monoclinic PbSn2GeTe4 in Cm, no. 8 (temperature: 600, doping: 19) was studied in r²SCAN, where its conductivity effective mass m*c for 10¹⁹ cm⁻³ n-type doping at 600 K equals 0.26 m₀, its Fermi surface complexity factor at an electron concentration of 10¹⁹ cm⁻³ and 600 K equals 5.8, its power factor S²σ at optimal electron doping at 600 K for a relaxation time of 10 fs equals 92.7 μW/(cm K²), its n-type PF_max (best axis, 600 K, τ = 10 fs) equals 103.9 μW/(cm K²), its thermoelectric power factor (PF) anisotropy ratio, best/worst axis, with electron doping optimized for the best axis (T = 600 K) equals 1.3 and its conductivity mass of holes (p = 10¹⁹ cm⁻³, T = 600 K) equals 0.17 m₀.